[a mean-field microkinetic model on RPBE//rev-vdW-DF2 (worse than guessing on published processes)] thermal ALD of Ir on Ir(211) from Ir(C2H4)2(acac), then H2O, doses: 10 Pa for 2 s then 100 Pa for 10 s, with 5 s purges, acac: acetylacetonate (remark: this model missed its lab check; every site acts as a step edge in the model; the model has no sink for the precursor's carbon, so any that stays limits growth; self-limited growth): net growth per cycle (GPC) of Ir at 300 °C = 0.32 atoms/nm², net growth per cycle (GPC) of Ir at 400 °C = 0.81 atoms/nm²